Relaxed structures from a DFT study of gaseous LaCl2(NiPr2); name: dichloro(diisopropylamido)lanthanum

They can include metastable forms and fragments. An ion may have rearranged or come apart. Learned potentials proposed many of the starting structures.

The neutral form of LaCl2(NiPr2) (6 C, 2 Cl, 14 H, 1 La and 1 N atoms, singlet), relaxed in ωB97X-D3(BJ):
24
pbc="F F F"
La -1.528 0.642 -1.822
Cl -3.06 -1.306 -2.753
Cl -1.391 3.152 -2.649
C 1.932 1.204 0.666
C 1.304 0.208 -0.313
C 1.54 0.654 -1.763
N -0.129 0.059 -0.149
C -0.66 -0.477 1.09
C -2.189 -0.368 1.003
C -0.238 -1.924 1.36
H 3.017 1.301 0.496
H 1.787 0.883 1.708
H 1.469 2.198 0.547
H 1.815 -0.768 -0.185
H 1.139 -0.091 -2.481
H 2.609 0.752 -2.002
H 1.094 1.648 -1.96
H -0.338 0.141 1.953
H -2.594 -1.002 0.19
H -2.506 0.685 0.859
H -2.685 -0.707 1.923
H -0.568 -2.576 0.535
H 0.856 -2.011 1.446
H -0.676 -2.299 2.3

The cation of LaCl2(NiPr2) (6 C, 2 Cl, 14 H, 1 La and 1 N atoms, charge +1, doublet), relaxed in ωB97X-D3(BJ):
24
pbc="F F F"
La -1.722 1.995 -0.168
Cl -2.959 0.763 -2.016
Cl -0.343 4.016 -0.878
C 2.16 1.109 0.486
C 1.305 0.108 -0.309
C 1.27 0.442 -1.804
N -0.047 0.183 0.205
C -0.575 -0.942 0.947
C -1.867 -0.509 1.648
C -0.818 -2.134 0.004
H 3.198 1.06 0.125
H 2.161 0.873 1.561
H 1.801 2.141 0.339
H 1.706 -0.907 -0.155
H 0.628 -0.259 -2.358
H 2.286 0.382 -2.221
H 0.911 1.472 -1.972
H 0.182 -1.234 1.701
H -2.699 -0.396 0.926
H -1.721 0.415 2.245
H -2.207 -1.27 2.365
H -1.534 -1.861 -0.787
H 0.116 -2.473 -0.466
H -1.233 -2.973 0.581

The anion of LaCl2(NiPr2) (6 C, 2 Cl, 14 H, 1 La and 1 N atoms, charge -1, doublet), relaxed in ωB97X-D3(BJ):
24
pbc="F F F"
La -0.905 -0.706 -2.357
Cl -0.504 0.992 -4.422
Cl -0.556 -3.236 -3.236
C -1.013 1.571 1.442
C -0.151 1.318 0.194
C -0.665 2.164 -0.972
N -0.127 -0.07 -0.226
C 0.362 -1.019 0.755
C 0.191 -2.43 0.192
C 1.827 -0.785 1.159
H -1.048 2.647 1.686
H -0.621 1.044 2.326
H -2.041 1.216 1.262
H 0.874 1.687 0.427
H -1.695 1.863 -1.249
H -0.71 3.235 -0.714
H -0.023 2.07 -1.862
H -0.243 -0.974 1.687
H -0.865 -2.636 -0.056
H 0.79 -2.574 -0.725
H 0.512 -3.201 0.911
H 2.169 -1.547 1.882
H 2.475 -0.832 0.268
H 1.966 0.203 1.627

The neutral form of LaCl(NiPr2) (6 C, 1 Cl, 14 H, 1 La and 1 N atoms, doublet), relaxed in ωB97X-D3(BJ):
23
pbc="F F F"
La 0.413 2.192 -1.483
Cl 2.551 3.69 -1.222
C -1.98 0.416 -1.568
C -1.225 -0.323 -0.453
C -2.096 -0.397 0.807
N 0.051 0.341 -0.238
C 0.955 -0.248 0.739
C 2.198 0.638 0.812
C 1.339 -1.694 0.41
H -2.942 -0.065 -1.793
H -1.413 0.419 -2.523
H -2.229 1.458 -1.275
H -1.07 -1.358 -0.817
H -3.066 -0.874 0.593
H -1.604 -0.984 1.597
H -2.28 0.616 1.203
H 0.489 -0.242 1.745
H 2.919 0.271 1.559
H 1.941 1.675 1.091
H 2.724 0.662 -0.16
H 0.466 -2.364 0.423
H 1.797 -1.747 -0.592
H 2.063 -2.083 1.145

The cation of LaCl(NiPr2) (6 C, 1 Cl, 14 H, 1 La and 1 N atoms, charge +1, singlet), relaxed in ωB97X-D3(BJ):
23
pbc="F F F"
La 1.535 1.467 -1.394
Cl 1.031 3.698 -0.271
C -1.264 0.788 -2.012
C -1.113 -0.075 -0.749
C -2.088 0.38 0.336
N 0.286 0.035 -0.354
C 0.786 -0.531 0.89
C 2.219 -0.003 1.058
C 0.741 -2.057 0.907
H -2.272 0.726 -2.443
H -0.585 0.454 -2.828
H -1.115 1.867 -1.787
H -1.348 -1.119 -1.026
H -3.124 0.343 -0.033
H -2.032 -0.27 1.221
H -1.864 1.413 0.651
H 0.201 -0.146 1.746
H 2.704 -0.392 1.964
H 2.247 1.102 1.172
H 2.875 -0.334 0.221
H -0.291 -2.42 0.789
H 1.344 -2.473 0.083
H 1.126 -2.453 1.859

The anion of LaCl(NiPr2) (6 C, 1 Cl, 14 H, 1 La and 1 N atoms, charge -1, singlet), relaxed in ωB97X-D3(BJ):
23
pbc="F F F"
La 0.398 2.249 -1.577
Cl 2.657 3.647 -1.256
C -1.992 0.397 -1.556
C -1.224 -0.325 -0.446
C -2.087 -0.403 0.823
N 0.043 0.359 -0.256
C 0.938 -0.235 0.72
C 2.185 0.64 0.853
C 1.343 -1.677 0.376
H -2.959 -0.084 -1.771
H -1.429 0.402 -2.512
H -2.228 1.446 -1.275
H -1.067 -1.368 -0.799
H -3.058 -0.885 0.613
H -1.592 -0.986 1.616
H -2.274 0.612 1.213
H 0.46 -0.262 1.725
H 2.872 0.246 1.62
H 1.921 1.672 1.135
H 2.74 0.688 -0.1
H 0.476 -2.357 0.363
H 1.811 -1.704 -0.623
H 2.064 -2.072 1.113
